[HSE06 ΔSCF on r2SCAN+rVV10 geometries] bare β-Si3N4(0001), surface Si atom (bonded to 3 N, and to C of the adsorbate; 0.2 Å below the adsorbate-free surface's top heavy atom) beside intact adsorbed AlMe2(OiPr), coverage 0.67 per nm² (remark: its lab check passed, but had no case like this; the surface is metastable, as it has a lower form; at best metastable, as a reacted form is lower): Si 2p3/2 binding energy (referenced to the vacuum level of the adsorbate-free surface, calibrated to one measured line) = 106.47 eV, Si 2p3/2 relative binding energy (substrate line set to zero) = -0.35 eV